Computed values

According to r²SCAN, RbEuP2O7 (R3m) has a ΔE$_f$ of -2.70 eV/atom.
At the GGA-PBE level, the barium calcium bromide BaCa$_2$Br$_6$ (P-31m) shows a ΔE$_f$ of -2.11 eV/atom.
At the r²SCAN level, the potassium silver indium fluoride K$_2$AgInF$_6$ (Fm-3m) shows a ΔE$_f$ of -2.58 eV/atom.
According to r²SCAN+rVV10, TlSnCl$_2$F (Imm2) has a ΔE$_f$ of -1.58 eV/atom.
According to r²SCAN+U, KNaFeSi4O10 (P-1) has a ΔE$_f$ of -2.80 eV/atom.
According to r²SCAN, the tungsten beryllium boride WBe$_2$B$_2$ (I4/mmm) has a ΔE$_f$ of -0.15 eV/atom.
According to r²SCAN+rVV10, Tl2Ti(BO3)2 (R-3m) has a ΔE$_f$ of -2.35 eV/atom.
At the r²SCAN level, OsO$_2$F (Imma) shows a ΔE$_f$ of -1.27 eV/atom.
At the r²SCAN level, RaThBr6 (R-3) shows a ΔE$_f$ of -2.13 eV/atom.
According to r²SCAN, CuMn$_2$(HAsO$_4$)$_2$(OH)$_2$ (P2$_1$/c) has a ΔE$_f$ of -1.34 eV/atom.
According to r²SCAN, RbMgP (P4/nmm) has a ΔE$_f$ of -0.78 eV/atom.
At the r²SCAN+U level, sodium ferrite (P6$_3$mc) shows a ΔE$_f$ of -1.78 eV/atom. Measurements on NaFeO2 (phase not stated) find a formation enthalpy of -706.1 kJ/mol (298.15 K).